1. InAlN₂ in P3m1, under uniaxial strain of +1% in the [0001] direction: vdW-DF-cx calculated Eg (direct) 1.002 eV; vs lab value: Al0.5In0.5N (alloy, wurtzite, P63mc): optical gap = 2.56 eV (film, sputtered on sapphire, degenerate n-type 10^20-10^21 cm-3, Burstein-Moss shifted)
2. AlVO₄ in F4̄3m, -1% (001) biaxial strain: DFT (r2SCAN) lowest zone-center optical phonon frequency (negative if imaginary) -53.51 cm⁻¹